Computed values

Cs2TlCd2Br7 (I4/mmm) by r²SCAN+rVV10 shifted to the HSE06 gap => long-wavelength refractive index 1.91, high-frequency dielectric constant ε_∞ 3.65, n(589 nm) 1.97, optical birefringence (λ → ∞) 0.004, Δn(589 nm) 0.002, Abbe number V_d 18
MoFe2Ni (I-4m2) by r2SCAN => free-carrier plasma frequency 4.36 eV, √⟨v_F²⟩ 3.91 ×10⁵ m/s, electrical resistivity times electron MFP 10.9 ×10⁻¹⁶ Ω m², minimum plasma frequency 3.37 eV, max. plasma freq. 4.78 eV, figure of merit ρλ along the optimal transport axis 9.16 ×10⁻¹⁶ Ω m²
La2O2(CO3) (Cmcm) by r2SCAN => energy above the convex hull 22 meV/atom, E_coh per atom 6.74 eV atom⁻¹, crystal density 5.33 g/cm^3
Y2CuAs2 (P63/mmc) by r2SCAN => first-neighbor distance r(Cu–As) 2.37 angstrom, first-neighbor distance r(Y–As) 2.85 angstrom